Within WC, PdNi2 in I4/mmm (spins ferromagnetic) is found to have a mean density of states in a window of roughly ±0.4 eV centred on EF of 1.523 states/eV per atom, a DOS spin polarization near EF of -61.88 % and a maximum local spin moment of 0.745 μB. CsFeS2O8 in P-3m1 was studied in PBE+U, where its formation energy from the elements equals -2.0 eV/atom.